Computed values

orthorhombic La2Ir4Sn3Sb in C222 | BEEF-vdW | near-Fermi-level density of states (DOS, window half-width ≈ 0.4 eV) 0.517 states/eV per atom
tetragonal Sc5Ni2Bi in I4/mcm, neutral V_{Ni}, 32-site supercell, all Δμ = 0 relative to the elemental phases | r2SCAN | energy of formation 1.82 eV
Ta2SnO6 in C2/m, (110) surface, 7.1 Å film | HISS+SOC (remark: doubtful: the cells may differ in a second way, such as a distortion that only some of them made, so their differences needn't come from the stated change) | calculated lowest direct bandgap 4.243 eV
Sc2HfGa in P4/mmm, (110) surface, 4.5 Å film | WC (remark: doubtful: it includes the strain energy of another functional's geometry) | surface energy per unit area 1.34 J m⁻²
ScHfAu4, (010) film, about 9 Å thick ({100} on the underlying tetragonal axes) | WC | vacuum work function 3.67 eV
rhombohedral Ir4BiAs3S4 in R3 | r2SCAN | calculated band gap E_g 1.51 eV
tetragonal Ir2PdGa3(110) surface in P4/mmm, thickness t = 6.2 Å | HISS | near-Fermi-level density of states (DOS, window half-width ≈ 0.2 eV) 0.365 states/eV per atom
orthorhombic Ba2MgBi2(110) surface in Cmc21, thickness t = 4.8 Å | HSEsol | calculated lowest direct bandgap 1.419 eV
orthorhombic YWN3(010) surface in Ama2, thickness t = 14.5 Å | HSE06 | surface energy per unit area 1.00 J m⁻²
rhombohedral MgSnO3(11-20) surface in R3c, thickness t = 10.5 Å | r2SCAN | IP 7.05 eV
MgCu5 in C2/m, (100) surface, 7.8 Å film | SG4 | near-Fermi-level density of states (DOS, window half-width ≈ 0.2 eV) 0.319 states/eV per atom
orthorhombic Ni2BiSbO8 in Imm2 | PBEsol | magnetic moment 0.15 μB/atom